Computed values

rhombohedral CaLi2Si2O6 [R-3, #148] / MACE-MPA-0 (machine-learned potential) / isotropic shear modulus μ (Hill approximation) 12.70 GPa / VRH-averaged elastic modulus E 34.09 GPa / C11 121.3 GPa / C12 47.44 GPa / C13 2.16 GPa / C33 41.44 GPa